According to r2SCAN+rVV10, a shorted capacitor of polar (Pca21) HfO2 (111) between Rh(111) electrodes (6 cation planes thick, fcc Rh strained to fit the film, abrupt single-domain model, polarization counted from cubic fluorite) (remark: not checked against measurements) has an out-of-plane polarization in the film's middle as a share of the bulk's of 104 %.
According to r2SCAN+rVV10, (001)-oriented polar orthorhombic Hf0.5Zr0.5O2 (space group Pca2_1) between short-circuited titanium-terminated TiN(111) electrodes (8 cation planes thick, ordered alloy, rock-salt TiN strained to fit the film, abrupt single-domain model, polarization counted from cubic fluorite, with 1 O added for each outermost cation at its top interface, polarized away from the top interface) (remark: not checked against measurements; the film became distorted at an interface) has an out-of-plane polarization in the film's middle as a share of the bulk's of 80 %.